MACE-MPA-0 (machine-learned potential) gives Sr₃CaSiGeO₈ (C2) a transverse speed of sound in a polycrystal of 2.873 km/s and an elastic Debye temperature of 382.7 K.

HISS predicts that Mn₂CoGe (F-43m) (remark: doubtful: the run may have ended in a false, metastable or unconverged electronic or spin state) has a volume of 13.4 Å³ per atom.

PBEsol gives Pb₂AlNbO₆ (I4/m) a density of 8.741 g/cm³, a mean distance to the nearest neighbour of 2.094 Å, a lattice constant a of 5.532 Å, a lattice constant c of 7.825 Å and a mean distance from the Pb site to its 12 nearest neighbours of 2.767 Å.

HSE06 predicts that Co2PdPt5 (I4/mmm) (+2.4% uniaxial strain along [001]) has a density of states within about 0.2 eV of the Fermi level of 0.480 states/eV per atom, a spin polarisation near the Fermi level of -18.82 %, a largest spin moment on one atom of 2.523 μB and a uniaxial stress, positive in tension of 4.142 GPa.